Within HSE06, O_{N} in trigonal Y9In3N2 (P-3m1) (substituted fraction x = 1/4) is found to have a substitution energy of -1.91 eV.
Within optB86b-vdW, Zn_{Al} (site 1 of 2) in tetragonal ordered AlAs0.25Sb0.75 (I-42m) (substituted fraction x = 1/16) (remark: doubtful: it includes the strain energy of another functional's geometry) is found to have a substitution energy of 0.74 eV.
Within AM05, Hf_{Sr} in orthorhombic SrSnO3 (Imma) (substituted fraction x = 1/8) (remark: doubtful: it includes the strain energy of another functional's geometry) is found to have a substitution energy of 1.39 eV.
Ga substituting for Zn in Mg3Sc2Au2Zn (P-4m2) (1 in 4) was studied in r2SCAN+rVV10, where its substitution energy equals -0.43 eV.
Within LDA, Sb_{Sn} (next to 1 Ge, 1 Si and 2 Sn) in triclinic SnGe2Si4 (P1) (substituted fraction x = 1/4) (remark: doubtful: it includes the strain energy of another functional's geometry) is found to have a substitution energy of 0.45 eV.
Within MACE-MPA-0 (machine-learned potential), Sb_{Se} in trigonal Pb2SnS2Se (P-3m1) (substituted fraction x = 1/4) is found to have a substitution energy of 1.66 eV.
P_{Ti} in columbite TiO2 (substituted fraction x = 1/16) was studied in GAM (remark: doubtful: it includes the strain energy of another functional's geometry), where its substitution energy equals 4.40 eV.
Fe_{Pd} in tetragonal Ti2IrPdCu2Al2 (P-4m2) (substituted fraction x = 1/4) was studied in MACE-MPA-0 (machine-learned potential), where its substitution energy equals 0.73 eV.
Te_{Br} (site 1 of 2) in rhombohedral Na2AgSbBr6 (R3) (substituted fraction x = 1/24) was studied in MACE-MPA-0 (machine-learned potential), where its substitution energy equals 1.73 eV.
Within HSE06, Hf_{Sc} in tetragonal ScAg2Sb (P4/mmm) (substituted fraction x = 1/8) is found to have a substitution energy of 1.07 eV.
P_{Se} (site 1 of 2) in orthorhombic Y5PtSe4 (Fmmm) (substituted fraction x = 1/12) was studied in r2SCAN, where its substitution energy equals 0.36 eV.
Si_{As} in tetragonal La2Pd2PAsO2 (P4mm) (substituted fraction x = 1/4) was studied in HSE06, where its substitution energy equals 0.15 eV.
Within optB88-vdW, In_{Cu} (site 1 of 2) in kesterite Cu2ZnGeTe4 (substituted fraction x = 1/10) (remark: doubtful: it includes the strain energy of another functional's geometry) is found to have a substitution energy of 0.03 eV.
Ag substituting for Mg (next to 6 Mg and 8 Sc) in Mg5Sc6Al (Cmmm) (1 in 15) was studied in r2SCAN, where its substitution energy equals -0.31 eV.
Within PET-OMat-S (machine-learned potential), Ca_{K} in tetragonal K2AuBr4 (P4/mmm) (substituted fraction x = 1/8) is found to have a substitution energy of -1.33 eV.
Within optB88-vdW, In_{Zn} (next to 4 Hf, 4 Y and 3 Zn) in rhombohedral Y2Hf3Zn2 (R3m) (substituted fraction x = 1/8) (remark: doubtful: it includes the strain energy of another functional's geometry) is found to have a substitution energy of 0.19 eV.